{"compound": "PtSe", "space_group": "P6_3/mmc, No. 194", "method": "LDA", "remark": "doubtful: it includes the strain energy of another functional's geometry", "structural energy difference relative to the P42/m form [meV per atom]": 148.7}
{"compound": "PdSe", "space_group": "Fm-3m", "method": "r2SCAN", "remark": "doubtful: it includes the strain energy of another functional's geometry", "structural energy difference relative to the P42/m form [meV per atom]": 140.4}